Q: What does r²SCAN+rVV10 give for Br2CaHg (R-3m, rhombohedral)?
A: The electron DOS mass mde is 2.5 m0, the conduction-band effective DOS at room temperature is 9.9e+19 cm⁻³, the splitting between the lowest and second-lowest conduction bands is 0.01 eV, the effective hole mass is 1.8 m0, the effective hole mass for density of states calculations is 5.3 m0 and the valence band effective density of states Nv at room temperature is 3.1e+20 cm⁻³.

Task: estimate the r²SCAN+U result for pyroxene CaGe2MnO6.
Answer: electron DOS mass mde 0.40 m0, conduction-band effective DOS at room temperature 6.3e+18 cm⁻³, energy separation to the next conduction band of the same spin 1.83 eV, effective hole mass 3.8 m0, effective hole mass for density of states calculations 5.9 m0 and valence band effective density of states Nv at room temperature 3.6e+20 cm⁻³

Q: What does DFT (r2SCAN) give for ClCuNbO3 (P-1, triclinic)?
A: The electron DOS mass mde is 9.3 m0, the conduction-band effective DOS at room temperature is 7.1e+20 cm⁻³, the energy separation to the next conduction band of the same spin is 1.78 eV, the effective hole mass is 4.6 m0, the effective hole mass for density of states calculations is 7.8 m0 and the valence band effective density of states Nv at room temperature is 5.4e+20 cm⁻³.

Q: What does r²SCAN+rVV10 give for C4H8N2O (P21/c, monoclinic)?
A: The electron DOS mass mde is 3.8 m0, the conduction-band effective DOS at room temperature is 1.9e+20 cm⁻³, the splitting between the lowest and second-lowest conduction bands is 0.00 eV, the effective hole mass is 5.1 m0, the effective hole mass for density of states calculations is 5.0 m0 and the valence band effective density of states Nv at room temperature is 2.8e+20 cm⁻³.